First-principles data

Calculations on an O vacancy with 2 added H atoms near the amorphous Al₂O₃/bixbyite In₂O₃(001) interface (5.2 Å into the a-Al₂O₃ from interface 1) with HSE06 (remark: one site in one model) yield a total spin magnetization in charge state 0 of 0.00 μB. With HSE06, we obtain for a Si vacancy near the interface of SiO2 on Si(001) under 1.5% biaxial compression (7.7 Å into the Si from interface 1, at a site bonded to 4 Si) (remark: one site in one model) a total spin magnetization in charge state +2 of 0.00 μB and a d_min(Si–Si) across the vacancy, q = +2 of 3.05 Å. Calculations on H interstitial near the amorphous HfO₂/amorphous SiO₂ interface (4.0 Å from interface 2 in a-HfO₂, bonded to 1 O for q = +1 and to 3 Hf for q = -1) with HSE06 (remark: one site in one model; its depth differs with its charge) yield a total spin magnetization in charge state -1 of 0.00 μB, a distance from the H atom to its nearest bonded neighbor, Hf, in the -1 charge state of 1.903 Å and an intrinsic atomic orbital charge, H atom, q = -1 of -0.25 e. Calculations on an O vacancy with added 2 H near the interface of amorphous HfO2 on amorphous InGa3Zn2O8 (5.8 Å into the amorphous HfO2 from interface 1) with HSE06 (remark: one site in one model) yield a total spin magnetization in charge state +2 of 0.00 μB.